Simulation summary

compound, case, functional, remark, result
"hydroxylated α-cristobalite SiO2(101) (single silanols, 4.9 OH/nm²)", "C atom (in a molecule with no bond to the surface; bonded to 3 H and C; one of 6 alike) of intact adsorbed Mo(NtBu)2(NMe2)2, adsorption density 0.61 nm⁻²", PBEsol ΔSCF on r2SCAN+rVV10 geometries, not checked against measurements, core-level C 1s binding-energy shift (relative to C bonded to 3 H and C in gaseous Mo(NtBu)2(NMe2)2) 0.56 eV
"bare, distorted (100) surface of cubic TaN", "intact adsorbed Ti(OiPr)4, adsorption density 0.65 nm⁻²", r2SCAN on r2SCAN+rVV10 geometries, "the thin slab distorts; the surface is metastable, as it has a lower form", adsorbate-modified work function 2.40 eV